Simulation summary

Within r²SCAN, triclinic AgAl2F7 (P-1) is found to have a ρ_calc of 3.91 g cm⁻³, an energy relative to the most stable decomposition products of 51 meV atom⁻¹ and a cohesive energy per atom of 4.91 eV/atom.
The (109) surface of tetragonal Zn2Al (I4/mmm) (slab: large) was studied in the study of adsorption in BEEF-vdW (on RPBE's structures), where its BEEF-vdW ensemble uncertainty in the Cl adsorption energy equals 0.20 eV, its BEEF-vdW ensemble standard deviation of the OH adsorption energy equals 0.31 eV and its BEEF-vdW ensemble uncertainty in the adsorption energy difference between Cl and OH equals 0.21 eV.